Calculated properties

Task: estimate the PBE result for a Fe substitutional on Mo in Mo1 Si6 Ti2 (space group C222) (site fraction 1/4).
Answer: density of states within about 0.4 eV of the Fermi energy 0.369 states/eV per atom and electron spin polarization in an energy window around EF 0.10 %

Task: estimate the MACE-MPA-0+D3(BJ) (machine-learned potential) result for As1 Ga1 In2 P2 (space group Imm2).
Answer: volume per atom 24.9 Å3/atom